| formula | symmetry | case | functional | result |
|---|---|---|---|---|
| rock salt cadmium(II) telluride | - | +1.5% biaxial strain in the (110) plane | LDA | N(E) within ~0.2 eV of EF 0.513 states/eV per atom; average Fermi velocity 5.565 10⁵ m/s |
| BiSbP₂Te₆ | Cm | -3% biaxial strain in the (100) plane | r2SCAN+D3(BJ) | E_strained − E_unstrained 13.22 meV atom⁻¹; average in-plane stress (tensile positive) -2.347 GPa |